Fe2Sn3Sb (Fmm2)
functional: GGA-PBE
total magnetic moment per atom: 0.00 Bohr magnetons per atom

Sr2Ca3Y4O11 (C2/m)
functional: GGA-PBE
total magnetic moment per atom: 0.00 Bohr magnetons per atom